First-principles data

A neutral vacant lanthanum site in LaYAl<sub>2</sub>O<sub>6</sub> in R32 (40-atom cell, from the pure elements) was studied in GGA-PBEsol, where its formation enthalpy equals 12.98 eV.
A neutral vacant hafnium site in HfTiN<sub>2</sub> in P-6m2 (36-atom cell, from the pure elements) was studied in LDA (remark: doubtful: it includes the strain energy of another functional's geometry), where its formation enthalpy equals 4.65 eV.
A neutral vacant indium site (next to 3 In and 3 Te) in In<sub>4</sub>Te<sub>3</sub> (tetraindium tritelluride) in R-3m (28-atom cell, In-rich) was studied in RPBE (remark: doubtful: it includes the strain energy of another functional's geometry), where its formation enthalpy equals 0.23 eV.
A neutral Ge vacancy in rutile GeO2 in P42/mnm (24-atom cell, Ge-rich) was studied in GGA-PBE (remark: doubtful: it includes the strain energy of another functional's geometry), where its formation enthalpy equals 11.08 eV.
Within GGA-PBE, neutral silicon on the platinum site in TiPtPd<sub>2</sub>Si<sub>4</sub> in Pm (32-atom cell, from the pure elements) (remark: doubtful: it includes the strain energy of another functional's geometry) is found to have a formation enthalpy of 2.50 eV.
A neutral vacant phosphorus site in NbPS in Immm (30-atom cell, from the pure elements) was studied in GGA-PBE (remark: doubtful: it includes the strain energy of another functional's geometry), where its formation enthalpy equals 1.19 eV.
Within vdW-DF-cx, a neutral vacant niobium site in NbWS<sub>4</sub> in P-6m2 (24-atom cell, from the pure elements) (remark: doubtful: it includes the strain energy of another functional's geometry) is found to have a formation enthalpy of 5.68 eV.
Within PET-MAD-S 1.6 (machine-learned potential), neutral aluminum on the copper site in PtCuAl<sub>3</sub> in P3m1 (30-atom cell, from the pure elements) is found to have a formation enthalpy of 1.22 eV.
Neutral gallium on the phosphorus site in zinc blende gallium phosphide (32-atom cell, Ga-rich) was studied in GGA-PBEsol, where its formation enthalpy equals 1.87 eV.
A neutral vacant cesium site in CsCd<sub>4</sub>As<sub>3</sub> in R-3m (32-atom cell, from the pure elements) was studied in SevenNet-0 (machine-learned potential), where its formation enthalpy equals 1.58 eV.
Within GGA-PBE, the neutral carbon self-interstitial in TiSiC<sub>2</sub> in P6<sub>3</sub>mc (32-atom cell, from the pure elements) is found to have a formation enthalpy of 1.61 eV.
Neutral lead on the selenium site in rock salt lead selenide (32-atom cell, Se-rich) was studied in PW91 (remark: doubtful), where its formation enthalpy equals 3.90 eV.
A neutral oxygen interstitial defect in Ge<sub>3</sub>Si<sub>3</sub>N<sub>8</sub> in R3 (28-atom cell, from the pure elements) was studied in rSCAN (remark: doubtful: it includes the strain energy of another functional's geometry), where its formation enthalpy equals 0.64 eV.
A neutral vacant germanium site in GeSi<sub>2</sub>O<sub>6</sub> in C2 (36-atom cell, from the pure elements) was studied in GGA-PBEsol, where its formation enthalpy equals 12.96 eV.
Within GGA-PBE, neutral tungsten on the tellurium site in WTeO<sub>6</sub> in R-3 (under +1% of biaxial strain in the (0001) plane (on the ordered crystal's own axes), 32-atom cell, from the pure elements) is found to have a formation enthalpy of -5.44 eV.
A neutral vacant selenium site (site 2 of 3) in Sb<sub>4</sub>SSe<sub>3</sub>I<sub>4</sub> in Pm (24-atom cell, from the pure elements) was studied in vdW-DF-cx (remark: doubtful: it includes the strain energy of another functional's geometry), where its formation enthalpy equals 1.55 eV.
Within revPBE+D3(BJ), the neutral tellurium self-interstitial in GaTeCl in Pnnm (24-atom cell, from the pure elements) (remark: doubtful: it includes the strain energy of another functional's geometry) is found to have a formation enthalpy of 1.81 eV.
A neutral copper interstitial defect in Hf<sub>3</sub>Si<sub>3</sub>N<sub>8</sub> in R3 (28-atom cell, from the pure elements) was studied in WC (remark: doubtful: it includes the strain energy of another functional's geometry), where its formation enthalpy equals 3.52 eV.
Neutral aluminum on the gallium site in Li<sub>2</sub>GaAlTe<sub>4</sub> in I-4 (32-atom cell, from the pure elements) was studied in PBE+D3(BJ) (remark: doubtful: it includes the strain energy of another functional's geometry), where its formation enthalpy equals -0.30 eV.
A neutral carbon interstitial defect in CsCl-type ruthenium monosilicide in Pm-3m (32-atom cell, Si-rich) was studied in PET-MAD-S 1.6 (machine-learned potential), where its formation enthalpy equals 3.18 eV.
Within GGA-PBEsol, a neutral vacant germanium site (4-fold site) in Ge<sub>5</sub>SiN<sub>8</sub> in R-3m (28-atom cell, from the pure elements) is found to have a formation enthalpy of 8.33 eV.
Within GGA-PBE, a neutral vacant sulfur site in Hf<sub>2</sub>N<sub>2</sub>S in Immm (25-atom cell, from the pure elements) (remark: doubtful: it includes the strain energy of another functional's geometry) is found to have a formation enthalpy of 4.29 eV.
A neutral vacant nickel site in Be<sub>4</sub>NiSi in F-43m (24-atom cell, from the pure elements) was studied in GGA-PBEsol, where its formation enthalpy equals 2.35 eV.
Within r²SCAN, a neutral vacant barium site in BaPtZnGa in R3m (32-atom cell, from the pure elements) (remark: doubtful: it includes the strain energy of another functional's geometry) is found to have a formation enthalpy of 2.09 eV.